Simulation summary

Compound; Symmetry; Method; Result
SrCuCrS3; #11; r2SCAN; "stiffness coefficient c44 40.1 GPa; stiffness coefficient c55 34.2 GPa; stiffness coefficient c66 54.0 GPa; stiffness coefficient c15 -12.8 GPa; stiffness coefficient c25 -3.1 GPa; stiffness coefficient c35 10.1 GPa"
La2TaO4Cl3; #59; r2SCAN; "occupation n_2p per O atom 4.8; band center ε_2p − E_VBM of occupied O states -2.07 eV; occupation n_3p per Cl atom 5.4; band center ε_3p − E_VBM of occupied Cl states -1.39 eV"
In2HfI2Cl4; #12; r2SCAN+rVV10; "mean Bader charge on indium atoms 0.79 e; mean Bader charge on hafnium atoms 2.35 e; mean Bader charge on iodine atoms -0.57 e; mean Bader charge on chlorine atoms -0.70 e"
Pt2Cu; #63; r2SCAN; density of states at the Fermi level 0.66 per eV per atom
Mo3Co3N; #227; r2SCAN; density of states at the Fermi level 0.64 per eV per atom
C6H10AuCl; P41; r2SCAN+rVV10; band center ε_3p − E_VBM of occupied Cl states -2.02 eV
CuZnSb2; #38; r2SCAN; "imaginary part of the dielectric constant due to interband transitions at 3 eV 9.2; imaginary part of the dielectric constant due to interband transitions at 5 eV 7.7"
K3Zn2SnF9; P-3m1; r2SCAN+SOC; "spin splitting of the valence band 0.00 meV; coefficient α of the SOC-induced valence-band spin splitting 0.00 eV Å; CB spin splitting 0.00 meV; spin-splitting parameter α of the conduction band 0.00 eV Å"
K2TlUBr8; #10; r2SCAN+U shifted to the HSE06 gap; "calculated absorption threshold measured from the band-gap energy 0.19 eV; direct absorption edge (α = 10 μm⁻¹) 1.07 eV; direct-transition absorption coefficient α(589 nm) 3.2 per μm; ideal PCE at 0.5 μm absorber thickness (direct transitions only) 13.8 %"
kappa-phase Zr9Re4B; -; r2SCAN; "perceptual lightness L* 80; colour parameter a* -1; b* value 1; chroma (C*ab) 1"
Tl2U3O8(IO3)4; P-1; r2SCAN; "K/G 1.54; longitudinal speed of sound 2.61 km s⁻¹; shear-wave speed cs 1.54 km s⁻¹; vm 1.71 km s⁻¹; ΘD 197 K; glass limit of κ_lat 0.47 W/m·K"
NaEuVO4; #63; r2SCAN; "electric field gradient Vzz at Na -1.36 ×10²¹ V/m²; asymmetry parameter η of the Na EFG tensor 0.48; Na NQCC (absolute value) 3.43 MHz; highest zero-field quadrupole resonance frequency of the Na nuclei 1.78 MHz; electric field gradient Vzz at Eu 6.22 ×10²¹ V/m²; asymmetry parameter η of the Eu EFG tensor 0.12"